{"formula": "La2O2Te", "sg": "P-3m1", "xc": "r2SCAN+rVV10", "net magnetic moment [μB per atom]": 0.00}
{"formula": "tetragonal BCaNPd", "sg": "No. 129", "xc": "DFT (r2SCAN)", "net magnetic moment [μB per atom]": 0.00}